HSEsol gives FeCo3S8 [R-3] (+2% biaxial strain in the (0001) plane) a highest spin moment of any atom of 1.056 Bohr magnetons.